Calculated properties

Ta₃VS₁₀ (Pm), at a pressure of 5 GPa
functional: PET-OMAD-S (machine-learned potential)
volume: 21.3 A^3/atom

GeBiSb₃Te₇ (P3m1), biaxial ε_∥ = +0.75%, (0001) plane
functional: PBE0@PBE
remark: doubtful: the step to a band edge, which was taken from another method's bands, may not hold here
calculated band gap: 1.05 eV